DFT results

Calculations on one S atom on free-standing pristine monolayer 1H-WSe2 with r2SCAN+rVV10 (remark: r2SCAN+rVV10 missed the one such barrier measured; bonds of the sheet break open; the guest pulls one of the sheet's atoms from its place) yield an energy at the translocation transition state referenced to the gas-phase atom of 2.41 eV.